Within r2SCAN+rVV10, monoclinic PtMn2Se6 [C2/m, #12] (at 600 K) is found to have a phonon frequency below which 50% of the heat is carried for a grain size of 100 nm of 61 cm-1 and a phonon frequency below which 90% of the heat is carried for a grain size of 100 nm of 110 cm-1.